Calculated properties

Q: What does r2SCAN+rVV10 give for one He atom in a-Nb₂O₅ (at one cell's limiting aperture, a ring window of 6 Nb and 6 O atoms, centered 1.95 Å from the closest atom of the undeformed glass, nearest contact He–O 2.25 Å) (remark: a learned potential made the glass)?
A: The hop distance over the barrier is 5.4 angstrom, the largest shift in position of a glass atom from before to after the hop is 0.2 angstrom, the energy barrier for that single jump from its higher-energy side at coarser settings is 0.31 eV and the Em of that single hop from its lower-energy site (coarser settings) is 0.55 eV.

Task: estimate the B3LYP-D4/C-PCM result for the first intermediate in the aqueous cleavage of the Sn-O bond of Sn(OH)3-OSi(OH)3 (a cluster model of a silicate of Sn) by HF with H3O⁺ (3 further explicit waters, etchant at 1 mol/L, its parts already together, a path on which the metal first binds the new group; at this point: with the bond whole and a new group other than water on the metal).
Answer: Sn–O distance to the leaving group 1.993 angstrom, new-bond length d(Sn–F) 2.018 angstrom and angle subtended at the central atom by the added group and the leaving group 91 °

Q: What does r2SCAN+rVV10 give for AlN (wurtzite), Lu content 16.7% of cation sites (ε = -2% (biaxial), (0001) film, Al₄₀Lu₈N₄₈ SQS supercell, collective wurtzite-to-wurtzite inversion via the layered-hexagonal geometry)?
A: The mean anion–cation relative displacement is 1.240 angstrom and the average dynamical charge per anion along the switching path is -2.93 e.

Q: What does ωB97M-V/C-PCM//B3LYP-D4 give for the aqueous cleavage of the Si-O bond of Si(OH)2(O⁻)-OSiH3 (a cluster model of SiO2 in an alkali) by HF2⁻ (3 extra explicit H2O, [etchant] = 1 M, associative pathway) (remark: this method missed its lab check; continuum solvation is poor at so high a charge)?
A: The free energy of activation ΔG_act (25 °C, max. rise from reactants or any prior minimum) is 57.6 kJ/mol and the common logarithm of the transition-state theory (TST) rate per bond per second in 1 molar etchant at 25 °C is 2.7.

Task: estimate the HSE06 result for Cr on Ga's site in β-Ga2O3 [C2/m] (on the 4i site with 6 O neighbours at a mean 2.00 Å) (remark: this method missed its lab check on levels).
Answer: 0–0 transition energy for electron capture starting from charge state +1 3.01 eV, E_rel (e⁻ capture at q = +1) 0.98 eV, mean energy of the phonons coupled to electron capture by a center of charge +1 86 meV, lower-bound estimate of the Huang–Rhys parameter S for electron trapping in charge state +1 11.5, classical activation energy for non-radiative electron capture by a centre of charge +1 1.04 eV and vertical emission energy for radiative electron capture by the +1 state 2.02 eV

Q: What does LAK ΔSCF on r2SCAN geometries give for a Zn atom (neighbours O at 1.93, 1.94, 1.96 and 2.11 Å; nearest metal Ga at 2.89 Å) in amorphous In-Ga-Zn oxide (In:Ga:Zn = 1:1:2) (defect-free, quenched sample 4) (remark: not checked against measurements; a learned potential made the glass)?
A: The core-electron binding energy shift ΔCEBE of Zn 2p from the Zn mean in the defect-free film is -0.40 eV.

Q: What does PBE0-D3(BJ)//ωB97X-D3(BJ) give for gaseous C2H5 (name: ethyl radical) (remark: not checked against measurements)?
A: The vertical IP is 8.60 eV.

Q: What does PBEsol give for bromine at the germanium position (BrGe) in zinc-blende GeSi [F4̄3m, cubic] (ordered model, q = +1) (remark: rough, as its electronic state depends on the k-points)?
A: The Br–Si distance to the 4 nearest Si neighbors is 2.71 angstrom and the force constant k of the Br–Si stretch (4 nearest Si atoms) is 0.3 eV/Å².

Task: estimate the HSE06 (relaxed in HSE06) result for an O vacancy in amorphous In-Zn oxide (In:Zn = 2:1) (remark: a learned potential made the glass; probably too shallow; leaves out levels buried in the valence band; some of its traps are shallow in r2SCAN, and may ionise in a larger cell).
Answer: σ of the occupied KS defect level over sites, charge 0 0.26 eV

Task: estimate the RPBE ΔSCF on r2SCAN+rVV10 geometries result for a C atom (bonded to 3 H and C) of intact adsorbed Si(nPr)Cl3 on adsorbate-free Ru(0001) (surface coverage 0.99 nm⁻²) (remark: not checked against measurements; at best metastable, as a reacted form is lower).
Answer: core-level C 1s binding-energy shift (relative to C bonded to 3 H and C in gaseous Si(nPr)Cl3, after adding the adsorbate-free surface's work function) -1.32 eV

Q: What does LAK on r2SCAN geometries give for an O atom (bonded to 3 In at 2.05 to 2.11 Å) in amorphous multicomponent oxide with In, Ga and Zn cations in a mole ratio of 4:2:3 (defect-free quenched configuration #2) (remark: such values missed their lab check; a learned potential made the glass)?
A: The ¹⁷O NMR quadrupolar coupling parameter C_Q is 5.37 MHz.

Q: What does r2SCAN ΔSCF on r2SCAN+rVV10 geometries give for a surface Al atom (bonded to 3 O, and to Cl of the adsorbate; 0.4 Å above the adsorbate-free surface's top heavy atom; one of 3 alike) beside reacted NbCl5 (split into Cl4Nb (on Al and O) and Cl (on Al)) on bare α-Al₂O₃ (0001) substrate (surface coverage 0.73 nm⁻²) (remark: its lab check passed, but had no case like this; its calibration, in a metal, may not carry over; other products may be lower)?
A: The BE(Al 2p3/2) relative to E_vac of the surface prior to adsorption (single-line experimental calibration) is 79.01 eV.